{"formula": "the gas-phase dissociative ionization e⁻ + LuMe2 → LuMe + CH3⁺ + 2 e⁻", "xc": "r²SCAN-D4//ωB97X-D3(BJ)", "remark": "not checked against measurements", "thermochemical threshold Eth(0 K) [eV]": 12.47}
{"formula": "the reaction CNH2* → NH2* + C* on Si-terminated ZrSi2(021) (axes c < a < b)", "xc": "harmonic transition-state theory on rev-vdW-DF2", "remark": "this method missed its lab check on barriers", "lg(k_fwd/s⁻¹) at 200 °C": 7.6, "lg(k_fwd/s⁻¹) at 300 °C": 8.6, "lg(k_fwd/s⁻¹) at 400 °C": 9.3, "log10(k_rev/s⁻¹) at 300 °C, per site at unit coverages": -6.1}
{"formula": "bare cubic TaN(100), distorted", "case": "reaction Ru(dmpd)2 → C14H21Ru* + H* (by C-H scission, on the surface's metal atoms; Ru(dmpd)2 = bis(2,4-dimethylpentadienyl)ruthenium), 1.54 nm² of surface per supercell", "xc": "r²SCAN+rVV10", "remark": "not checked against measurements; its electronic state is in doubt; other bonds change too; the ideal slab's distortion is peculiar to this cell", "reaction energy from the separated reactants to the adsorbed products [eV]": -5.43}
{"formula": "gaseous Ir(acac)2", "case": "name: bis(acetylacetonato)iridium", "xc": "binary-encounter-Bethe (BEB) theory on Hartree-Fock orbitals with an ωB97M-V threshold", "remark": "not checked against measurements; Hartree-Fock's electronic state may differ from DFT's", "maximum total electron-impact ionization cross section [Å²]": 33.9, "energy of the electron-impact ionisation cross-section maximum [eV]": 82}
{"formula": "Si-I", "case": "N_Si, defect charge -1, N in a relaxed off-site position, scattering by free carriers excluded, 1e20 defects per cm³", "xc": "r²SCAN + T-matrix and Boltzmann transport", "remark": "this method missed its lab check on dopants that give free carriers", "average phonon-defect scattering rate at 1 THz due to the mass difference only [ns⁻¹]": 0.0065, "average phonon-defect scattering rate at 1.5 THz due to the mass difference only [ns⁻¹]": 0.034, "average phonon-defect scattering rate at 2 THz due to the mass difference only [ns⁻¹]": 0.11, "average phonon-defect scattering rate at 3 THz due to the mass difference only [ns⁻¹]": 0.75, "average phonon-defect scattering rate at 4 THz due to the mass difference only [ns⁻¹]": 4.6, "average phonon-defect scattering rate at 6 THz due to the mass difference only [ns⁻¹]": 17}
{"formula": "NH₃* dissociation to NH₂* + H* on CH₂CHCHCH₂/Ru(0001) with 2.0 CH₂CHCHCH₂ species/nm²", "case": "slab area 1.02 × 10⁻¹⁴ cm² per cell", "xc": "harmonic transition-state theory on optB88-vdW//rev-vdW-DF2", "remark": "the same calculation in rev-vdW-DF2 missed its lab check on clean surfaces' barriers; any barrier to entering the layer is left out", "log10 of the probability of reaction per impinging gas molecule at 300 °C, provided the layer does not block it": -4.3}
{"formula": "S in place of one Ir atom 4.6 Å below the stepped Ir(211) surface", "xc": "RPBE on rescaled rev-vdW-DF2 geometries", "remark": "the same calculation in rev-vdW-DF2 missed its lab check on pure metals", "incorporation energy of S in place of Ir (vs. gaseous H₂S less H₂ for S, crystalline Ir for the removed atom) [eV]": 2.93}
{"formula": "dissociation of adsorbed CH₂CHC into CH₂CC* and H* on Al-terminated Al₃Ti(110)", "xc": "rev-vdW-DF2", "remark": "not checked against measurements", "reaction energy with each species adsorbed separately [eV]": 0.50}
{"formula": "a 3-atom Zn cluster on bare monoclinic HfO2(-111)", "case": "lowest flat-lying form", "xc": "r²SCAN+rVV10", "r_min(Zn-Zn) within the cluster [Å]": 2.42, "shortest interatomic distance to O in the surface [Å]": 1.95, "net Bader charge of the cluster [e]": 0.33, "sum of the Hirshfeld spin moments of the cluster atoms [μ_B]": 0.0, "adhesion energy of the cluster to the support, without cluster relaxation energy (positive = attractive) [eV]": 2.28}
{"formula": "GeSi3", "sg": "P-4m2", "case": "Br on Ge's site, an ordered alloy", "xc": "HSE06", "remark": "a charge may not be stable; this method missed its lab check", "highest stable charge q [e]": 2, "lower limit of the stable charge states [e]": 0.00}
{"formula": "antipolar orthorhombic Pbca Hf₀.₅Zr₀.₅O₂ with a lanthanum cation fraction of 6.25% and a compensating oxygen-vacancy concentration of 1.56% of O sites", "case": "Hf₁₅Zr₁₅La₂O₆₃ SQS supercell, one configuration, matched to the polar phase's (001) plane at -1% biaxial strain, own lowest-energy orientation", "xc": "HSE06 on r²SCAN+rVV10 geometries", "remark": "not checked against measurements", "calculated VBM–CBM gap (counting any defect levels) [eV]": 5.15}
{"formula": "gaseous WOI", "case": "name: iodooxotungsten", "xc": "B2GP-PLYP-D3(BJ)//ωB97X-D3(BJ)", "remark": "not checked against measurements; a ground state's spin is unsure", "adiabatic electron affinity [eV]": 1.88}
{"formula": "non-crystalline In–Ga–Zn oxide with [In]:[Ga]:[Zn] = 4:2:3", "case": "O atom (bonded to 1 Ga and 3 Zn; 3.51 Å from the defect) at interstitial H (charge -1; as a hydroxyl; nearest metals Zn at 2.4 Å, Zn at 2.4 Å, Ga at 2.5 Å, Zn at 2.6 Å and Ga at 2.8 Å)", "xc": "LAK on r²SCAN geometries", "remark": "such values missed their lab check; a learned potential made the glass; it may ionize in a larger cell; metals trap two of the electrons, and in HSE06 such forms are almost never as stable as charge +1", "nuclear quadrupole coupling constant C_Q of ¹⁷O [MHz]": 3.45}
{"formula": "adsorbed H₂O on Ni(111)", "xc": "detailed balance with unit sticking on r²SCAN+rVV10//rev-vdW-DF2", "remark": "the same calculation in rev-vdW-DF2 missed its lab check on binding energies", "desorption rate constant at 200 °C, log10(k/s⁻¹)": 9.0, "desorption rate constant at 300 °C, log10(k/s⁻¹)": 9.9, "desorption rate constant at 400 °C, log10(k/s⁻¹)": 10.5}
{"formula": "alpha-quartz SiO₂", "case": "(F_O–Fᵢ) defect complex, energetically preferred configuration in each charge state", "xc": "r²SCAN", "remark": "the pair may not be bound; not checked against measurements", "ε(2-/0) − Ev [eV]": 6.17, "pressure dependence of the (0/-2) level above EV, d(ET − EV)/dP [meV/GPa]": -33, "pressure coefficient of EC − ε(0/-2) [meV/GPa]": 126}
{"formula": "single-layer Ga₂S₃ with an α-In₂Se₃-type structure", "case": "relaxed from a polar start, fourfold metal below and sixfold above", "xc": "HSE06 on r²SCAN+rVV10 geometries", "remark": "not checked against measurements", "2D electric polarization along the upward surface normal [pC/m]": -14.72, "ΔV (vacuum above minus vacuum below) [V]": -1.663}